| crystal | space group | functional | result |
|---|---|---|---|
| CaMo2O4 | No. 8 | r²SCAN+U | effective density of valence states at 300 K 1.4e+20 per cm³; distance to the next valence band of its spin 0.13 eV; distance to the valence top of the other spin 0.19 eV |
| chromic sulfide | No. 163 | r2SCAN | effective density of valence states at 300 K 2.1e+20 per cm³; distance to the next valence band of its spin 0.00 eV; distance to the valence top of the other spin 0.05 eV |
| Na2Mn(CO3)(PO4) | P21/m | r²SCAN+U | effective density of valence states at 300 K 3.6e+20 per cm³; distance to the next valence band of its spin 0.00 eV; distance to the valence top of the other spin 0.98 eV |
| Ag7CoF12 | No. 2 | r²SCAN+U | effective density of valence states at 300 K 3.8e+20 per cm³; distance to the next valence band of its spin 0.01 eV; distance to the valence top of the other spin 0.06 eV |
| Eu2AmTaO6 | No. 14 | r2SCAN | effective density of valence states at 300 K 1e+21 per cm³; distance to the next valence band of its spin 0.00 eV |
| NaMgTiCl6 | C2/c | r²SCAN+U | effective density of valence states at 300 K 2.3e+20 per cm³; distance to the next valence band of its spin 0.00 eV; distance to the valence top of the other spin 1.69 eV |
| Yb(IO3)3 | No. 14 | r2SCAN | effective density of valence states at 300 K 3.7e+20 per cm³; distance to the next valence band of its spin 0.00 eV |
| C28H22CuN8O6 | No. 2 | r²SCAN+rVV10 | effective density of valence states at 300 K 4.8e+20 per cm³; distance to the next valence band of its spin 0.04 eV; distance to the valence top of the other spin 0.07 eV |
| C3H18ClLaNO13P3 | No. 9 | r²SCAN+rVV10 | effective density of valence states at 300 K 4.9e+20 per cm³; distance to the next valence band 0.00 eV |
| Na6FeS4 | P63mc | r2SCAN | effective density of valence states at 300 K 7e+20 per cm³; distance to the next valence band of its spin 1.47 eV; distance to the valence top of the other spin 0.01 eV |
| FeMoF5 | No. 15 | r²SCAN+U | effective density of valence states at 300 K 8.6e+20 per cm³; distance to the next valence band of its spin 0.00 eV; distance to the valence top of the other spin 1.96 eV |
| La4CoO8 | No. 15 | r²SCAN+U | effective density of valence states at 300 K 3.6e+20 per cm³; distance to the next valence band of its spin 0.12 eV; distance to the valence top of the other spin 0.03 eV |
| CsEuP4O12 | No. 14 | r2SCAN | effective density of valence states at 300 K 5.3e+20 per cm³; distance to the next valence band of its spin 0.00 eV; distance to the valence top of the other spin 0.20 eV |
| GdFeO3-type YTiO3 | - | r²SCAN+U | effective density of valence states at 300 K 6.1e+20 per cm³; distance to the next valence band of its spin 0.00 eV |
| Li3Ni3FeO8 | No. 2 | r²SCAN+U | effective density of valence states at 300 K 3.3e+19 per cm³; distance to the next valence band of its spin 0.04 eV; distance to the valence top of the other spin 0.36 eV |
| Tl2Ni(H2P2O7)2·2H2O | No. 2 | r²SCAN+U+rVV10 | effective density of valence states at 300 K 1.1e+20 per cm³; distance to the next valence band of its spin 0.13 eV; distance to the valence top of the other spin 0.05 eV |
| CsLiRhF6 | No. 149 | r2SCAN | effective density of valence states at 300 K 9e+20 per cm³; distance to the next valence band of its spin 0.01 eV; distance to the valence top of the other spin 0.28 eV |
| C26H24CoN10O4S4 | No. 2 | r²SCAN+rVV10 | effective density of valence states at 300 K 2.5e+20 per cm³; distance to the next valence band of its spin 0.06 eV; distance to the valence top of the other spin 0.43 eV |
| AgNiF3 | No. 148 | r²SCAN+U | effective density of valence states at 300 K 4e+20 per cm³; distance to the next valence band of its spin 0.00 eV; distance to the valence top of the other spin 0.18 eV |
| Mg2NiSbO6 | No. 11 | r²SCAN+U | effective density of valence states at 300 K 6.5e+19 per cm³; distance to the next valence band of its spin 0.01 eV; distance to the valence top of the other spin 0.23 eV |
| double perovskite Nd2NiMnO6 | - | r²SCAN+U | effective density of valence states at 300 K 6.1e+19 per cm³; distance to the next valence band of its spin 0.00 eV; distance to the valence top of the other spin 0.51 eV |
| C10H18CuN4O14P4 | No. 2 | r²SCAN+rVV10 | effective density of valence states at 300 K 3.5e+20 per cm³; distance to the next valence band of its spin 0.10 eV; distance to the valence top of the other spin 0.10 eV |
| Ca3CuRhO6 | No. 15 | r2SCAN | effective density of valence states at 300 K 2e+20 per cm³; distance to the next valence band of its spin 0.00 eV; distance to the valence top of the other spin 0.14 eV |
| ZnPaMo2O8 | No. 82 | r²SCAN+U | effective density of valence states at 300 K 2.5e+19 per cm³; distance to the next valence band of its spin 0.33 eV; distance to the valence top of the other spin 1.70 eV |
| Li6FeO4 | No. 137 | r²SCAN+U | effective density of valence states at 300 K 3.9e+20 per cm³; distance to the next valence band of its spin 0.00 eV; distance to the valence top of the other spin 1.39 eV |
| K4NaPu3O12 | No. 229 | r2SCAN | effective density of valence states at 300 K 1.8e+20 per cm³; distance to the next valence band of its spin 0.07 eV; distance to the valence top of the other spin 1.01 eV |
| Cs2TlPu3O12 | C2/m | r2SCAN | effective density of valence states at 300 K 8.2e+19 per cm³; distance to the next valence band of its spin 0.32 eV; distance to the valence top of the other spin 0.91 eV |
| Li2NbI6 | No. 148 | r²SCAN+rVV10 | effective density of valence states at 300 K 1.8e+20 per cm³; distance to the next valence band of its spin 0.67 eV; distance to the valence top of the other spin 0.78 eV |
| Bi12CoO20 | No. 197 | r²SCAN+U | effective density of valence states at 300 K 5.4e+19 per cm³; distance to the next valence band of its spin 0.00 eV; distance to the valence top of the other spin 0.24 eV |
| manganese(III) arsenate | No. 9 | r²SCAN+U | effective density of valence states at 300 K 1.1e+20 per cm³; distance to the next valence band of its spin 0.29 eV; distance to the valence top of the other spin 1.10 eV |
| RbNp(PO4)2 | No. 12 | r2SCAN | effective density of valence states at 300 K 4.4e+20 per cm³; distance to the next valence band of its spin 0.30 eV; distance to the valence top of the other spin 0.69 eV |
| RbPuTiBr6 | No. 9 | r²SCAN+U+rVV10 | effective density of valence states at 300 K 7.1e+20 per cm³; distance to the next valence band of its spin 0.00 eV; distance to the valence top of the other spin 2.41 eV |